First-principles data

Crystal & Space group & Method & Remark & Electron band mass [m₀] \\
\hline
YLi$_{2}$O$_{6}$I & R$\bar{3}$ & GGA-PBEsol & - & 1.02 \\
GaB$_{2}$NP$_{2}$ & P3m1 & r²SCAN & - & 0.24 \\
Al3PAs2 & I-4m2 & SG4 & doubtful & 0.30 \\
BiLaNa$_{2}$Se$_{4}$ & P2/m & r2SCAN+D4 & doubtful & 0.33 \\
SrAlGaSe4 & Ama2, orthorhombic & rev-vdW-DF2 & - & 0.42 \\
Al$_{8}$P$_{7}$As & P3m1 & r²SCAN & - & 0.34 \\
PdKCsC$_{2}$ & P3m1 & sX-LDA & - & 0.65 \\
Ga$_{6}$AsP$_{3}$Sb$_{2}$ & P1 & LMBJ & doubtful & 0.22 \\
CN$_{2}$OS$_{2}$ & P2$_{1}$2$_{1}$2$_{1}$ & MVS & - & 2.37 \\
MgHgO2 & R-3m & GGA-PBEsol & doubtful & 0.42 \\
BiKSSe & R3m & SCAN+rVV10 & - & 0.21 \\
KBiF4 & P4/mmm, tetragonal & r²SCAN & - & 0.54 \\